[r²SCAN+rVV10] β-Si3N4(0001) terminated with 6.0 NH2 and 6.0 NH groups per nm², reaction Ta-N-H* + Si2Cl6 → Ta-N-Si(SiCl3)Cl2* + HCl (next cycle's ligand exchange; following N-H* + TaCl5 → N-TaCl4* + HCl and then N-TaCl4* + NH3 → N-TaCl3(NH2)* + HCl and then N-TaCl3(NH2)* + NH3 → N-TaCl2(NH2)2* + HCl and then N-TaCl2(NH2)2* + NH3 → N-TaCl(NH2)3* + HCl and then N-TaCl(NH2)3* + NH3 → N-Ta(NH2)4* + HCl; the grafted Ta is bonded to one NH of the surface; SiCl3 = trichlorosilyl), lateral cell size 1.50 nm² (remark: other bonds change too): ZPE contribution to ΔE_rxn (separated products relative to separated reactants) = -0.12 eV
[r²SCAN+rVV10] otherwise H-terminated Si(001)-(2×1) with rebonded SB steps, reaction Br* + H* → HBr(g) (recombinative desorption) at two neighbouring rebonded atoms at a step's foot (Ge-Br and Ge-H), lateral cell area of 4.73 nm² (remark: a state with two lone dangling bonds may have a lower, spin-polarized form): difference in zero-point energy between the separated products and the reactant state (products minus reactant) = -0.07 eV
[r²SCAN+rVV10] H-terminated Ge(110) (one H per surface Ge atom), etch step (*Ge)(*GeH)2GeCl + Cl2(g) → (*Ge)(*GeH)GeCl2 + *GeHCl (Cl2 breaking the Ge-Ge chain bond), 1.36 nm² slab model (remark: a ligand bridges two atoms, which the equation doesn't show; other bonds change too): zero-point term in the energy of reaction, referenced to the separated reactants = 0.00 eV